Calculated properties

Compound	Space group	System	Theory	Remark	Result
3C-silicon carbide	No. 216	substitutional Cd on the Si site	DD-RSH-CAM	-	most positive thermodynamically stable charge state 1 e; lowest stable charge state -2 e
tetragonal lead titanate	-	substitutional Cr on the Ti site	DD-RSH-CAM	a further charge may be stable; a charge may not be stable; this method missed its lab check	most positive thermodynamically stable charge state 1 e